{"formula": "HF-mediated Si–O bond scission in the SiO2 model cluster Si(OH)3-OSiH3 in water", "case": "explicit solvation by 6 further H2O, 1 mol dm⁻³ etchant, by an associative mechanism", "xc": "PBE0-D3(BJ)/SMD//B3LYP-D4", "remark": "this method missed its lab check", "overall free-energy barrier ΔG‡ (25 °C, largest climb from the reactants or any earlier minimum) [kJ mol⁻¹]": 59.6, "log10 of the Eyring rate constant per bond (s⁻¹) at 25 °C and 1 M etchant": 2.3}
{"formula": "the aqueous cleavage of the Si-Cl bond of SiCl2(OH)-Cl by acid hydrolysis with H3O⁺", "case": "3 further explicit waters, etchant at 1 mol/L, associative path", "xc": "ωB97M-V/SMD//B3LYP-D4", "remark": "this method missed its lab check; probably too high, as the hydronium must stay beside the bond", "overall free-energy barrier ΔG‡ (25 °C, largest climb from the reactants or any earlier minimum) [kJ mol⁻¹]": 71.4, "log10 of the Eyring rate constant per bond (s⁻¹) at 25 °C and 1 M etchant": 0.3, "log k_2 (Eyring, per bond, k_2 in M⁻¹ s⁻¹, 25 °C, infinite dilution)": 0.3}
{"formula": "the aqueous cleavage of the Ge-H bond of GeH(GeH3)2-H (a cluster model of germanium) by HF with acetic acid", "case": "3 further explicit waters, etchant at 1 mol/L, its parts already together, direct path with no adduct", "xc": "LC-ωPBE-D3(BJ)/SMD//B3LYP-D4", "remark": "this method missed its lab check; ωB97M-V's barriers for Ge and SiGe are far above those from measured etch rates", "overall free-energy barrier ΔG‡ (25 °C, largest climb from the reactants or any earlier minimum) [kJ mol⁻¹]": 136.1, "log10 of the per-bond transition state theory rate in s⁻¹ at 25 °C with 1 M preformed etchant complex": -11.0}
{"formula": "the aqueous cleavage of the Si-N bond of Si(NHSiH3)(OH)2-NHSiH3 (a cluster model of silicon nitride) by H3PO4", "case": "3 further explicit waters, etchant at 1 mol/L, associative path", "xc": "ωB97M-V/C-PCM//B3LYP-D4", "remark": "this method missed its lab check; ωB97M-V's Si-N barriers are far below those from measured etch rates", "overall free-energy barrier ΔG‡ (25 °C, largest climb from the reactants or any earlier minimum) [kJ mol⁻¹]": 41.9, "log10 of the Eyring rate constant per bond (s⁻¹) at 25 °C and 1 M etchant": 5.5}